* 2H-MoTe2: r2SCAN, averaged at 300 K mean hole mass 1.26 mₑ
* rock-salt TbAs: r2SCAN (remark: 4f levels left out) complexity factor with 10²⁰ electrons per cm³ at 300 K 3.7, complexity factor with 10²⁰ holes per cm³ at 300 K 1.9, Seebeck coefficient without doping at 300 K on which both models of scattering agree -6 μV/K
* RbAgCd4As2 (rubidium silver cadmium arsenide) (space group R-3m): PBEsol phonon-limited resistivity at 300 K 12 μΩ cm
* TlBiO2 (thallium bismuth oxide) (space group Pm): HSE06 with spin-orbit coupling Rashba coefficient of the valence edge in HSE06 0.07 eV Å, overall share of the conduction edge's spins on one axis in HSE06 73 %, excess of the least direct gap over the band gap with spin-orbit coupling in HSE06 0.49 eV, overall share of the valence edge's spins on one axis in HSE06 81 %, valley splitting of the valence edge in HSE06 0.000 meV
* Cs2SnGeI6 (space group Cm): r2SCAN+rVV10 net magnetic moment 0.0 μB/atom
* AlGeF7 (space group Imma), temperature: 300: Boltzmann equation in PET-MAD, on a structure that the potential relaxed and DFT didn't mean lattice thermal conductivity at 300 K by the Boltzmann equation in a learned potential 3.29 W/(m K), lattice thermal conductivity in its best direction at 300 K by the Boltzmann equation in a learned potential 4.38 W/(m K), lattice thermal conductivity in its worst direction at 300 K by the Boltzmann equation in a learned potential 1.87 W/(m K), ratio of the best direction's lattice thermal conductivity to the worst's at 300 K by the Boltzmann equation in a learned potential 2.34, mean lattice thermal conductivity with one isotope of each element at 300 K by the Boltzmann equation in a learned potential 3.30 W/(m K), mean width of the phonons, as a share of their frequency, at 300 K by the Boltzmann equation in a learned potential 2.1 %
* Mg2BaSe2S (space group Cmc21): r2SCAN largest coupling k² of a plate's longitudinal thickness vibration 14.1 %, largest longitudinal piezoelectric strain coefficient 43.8 pC/N, largest longitudinal piezoelectric stress coefficient e 0.92 C/m², largest longitudinal piezoelectric voltage coefficient g 284.0 mV m/N, hydrostatic piezoelectric coefficient 4.7 pC/N, largest piezoelectric shear coefficient of any cut 55.6 pC/N
* Heusler SnCuRh2: r2SCAN resistivity at 300 K of a square wire 8 nm wide in r2SCAN 26.4 μΩ cm